We ran MACE-MPA-0 (machine-learned potential) on Co2Cu2Ni (space group P-1, triclinic) (P-1 order with 50% unlike pairs) and found that its ΔHf is 0.09 eV per atom.
We ran optPBE-vdW on Ba3Al2GeSi (space group C2/m) and found that its ΔHf is -0.51 eV per atom.
We ran PBEsol on Ni7Au2 (space group P-62m) and found that its ΔHf is 0.18 eV per atom.
When RuCo5 (space group P-62m) is calculated with r²SCAN, the ΔHf is 0.10 eV per atom.
When In2AsSb (space group F-43m) is calculated with SCAN (remark: doubtful: it includes the strain energy of another functional's geometry), the ΔHf is -0.23 eV per atom.
We ran RPA@r2SCAN on In2TeSe (space group P-6m2, hexagonal) and found that its ΔHf is -0.49 eV per atom.
When CaAu5Si2 (space group Immm, orthorhombic) is calculated with rMS-RPBEl (remark: doubtful: it includes the strain energy of another functional's geometry), the ΔHf is -0.35 eV per atom.
We ran mBEEF on Sr2CuH6 (space group P-3m1, trigonal) and found that its ΔHf is -0.27 eV per atom.
We ran PBEsol on Ti2FePd9 (space group P4/mmm, tetragonal) and found that its ΔHf is -0.49 eV per atom.
When MgAgZn2Se4 (space group Ama2) is calculated with r2SCAN+SOC, the ΔHf is -0.73 eV per atom.
We ran BEEF-vdW on Ga2AlNAs2 (space group P3m1, trigonal) and found that its ΔHf is -0.16 eV per atom.
We ran PET-OMat-S (machine-learned potential) on YCr3Ni2 (space group P6/mmm, hexagonal) and found that its ΔHf is 0.07 eV per atom.
When BaAl2HfO6 (space group R-3, rhombohedral) is calculated with vdW-DF2, the ΔHf is -3.40 eV per atom.
We ran HSE06 on GeMnSe4 (space group C2/m, monoclinic) (remark: doubtful: it includes the strain energy of another functional's geometry) and found that its ΔHf is -0.32 eV per atom.
When BiAlBr6 (space group R-3, rhombohedral) is calculated with HSE06 (remark: doubtful: it includes the strain energy of another functional's geometry), the ΔHf is -0.96 eV per atom.
We ran rVV10 on Nb2Br7Cl (space group Cm, monoclinic) and found that its ΔHf is -1.25 eV per atom.